ZnCuSe2 [R3m, No. 160], In incorporated on the Cu sublattice, sublattice concentration 1/7 by WC (remark: doubtful: it includes the strain energy of another functional's geometry) => substitutional energy -1.9 eV
WMo2S6 [Cm], V substituting for Mo (site 2 of 2), 1 in 6 by MACE-MPA-0+D3(BJ) (machine-learned potential) => substitutional energy 0.1 eV
TiHf2C3 [P-3m1, No. 164], Mn incorporated on the Ti sublattice, sublattice concentration 1/4 by PET-OMat-S (machine-learned potential) => substitutional energy 2.8 eV
Pt3S2Se4 [P-3m1, No. 164], Rh incorporated on the Pt sublattice (next to 6 Se), sublattice concentration 1/12 by PBE (remark: doubtful: it includes the strain energy of another functional's geometry) => substitutional energy -0.1 eV